{"formula": "ordered CsAlSe1.5S0.5", "sg": "Pm, #6", "xc": "r2SCAN+D4", "remark": "doubtful: it includes the strain energy of another functional's geometry", "formation energy referenced to the Ama2 phases of CsAlS2 and CsAlSe2 [meV atom⁻¹]": -3.458}